compound & symmetry & method & remark & result \\
\hline
FePtSb$_2$Zr$_2$ & I$\bar{4}$2d, #122 & r2SCAN meta-GGA & signs depend on the cell's orientation & piezoelectric strain coefficient (d14) 5.5 pC/N; piezoelectric strain coefficient (d36) 11.0 pC/N \\
AsKZn & P$\bar{6}$m2, #187 & r²SCAN+rVV10 and r²SCAN & signs depend on the cell's orientation & piezoelectric strain coefficient (d22) -1.5 pC/N \\